Calculated properties

## strontium zinc fluoride SrZn<sub>2</sub>F<sub>6</sub> (space group P-31m), (11-20) face, 5.3 Å film
HISS results
remark: doubtful: it includes the strain energy of another functional's geometry
surface energy per unit area: 0.47 J/m^2

## ordered Mg<sub>0.75</sub>Zn<sub>0.25</sub>O (space group Imm2), (100) face, 3.5 Å film
r2SCAN+D3(BJ) results
surface energy per unit area: 1.45 J/m^2

## Ba-Mg-Ag compound BaMgAg (space group P4/nmm), (100) face, 9.4 Å film
r2SCAN meta-GGA results
surface energy per unit area: 0.53 J/m^2

## TaSn2 (space group Fddd), (010) surface, 4.9 Å film
HSE06 hybrid DFT results
remark: doubtful: it includes the strain energy of another functional's geometry
surface energy per unit area: 1.22 J/m^2

## Mg2AuGaSe4 (space group I-42m), (100) surface, 5.9 Å film
DFT (PBEsol) results
surface energy per unit area: 0.55 J/m^2

## Ba4Sr2Ca3 (space group C2/m), (010) surface, 9.3 Å film
r2SCAN+rVV10 results
surface energy per unit area: 0.43 J/m^2

## SnCs<sub>2</sub>Cl<sub>4</sub>Br<sub>2</sub> (space group I4/mmm), (100) face, 11.3 Å film
r2SCAN meta-GGA results
surface energy per unit area: 0.12 J/m^2

## Pt-Ni compound PtNi<sub>3</sub> (space group R-3m), (11-20) face, 3.9 Å film
DFT-LDA results
remark: doubtful: it includes the strain energy of another functional's geometry
surface energy per unit area: 3.03 J/m^2